Simulation summary

Ti3Rh [P4/mmm, No. 123] by PBE => calculated energy gap 0.00 eV
Ni5U2O12 [R-3, No. 148] by r²SCAN+rVV10 => formation energy per atom -2.02 eV per atom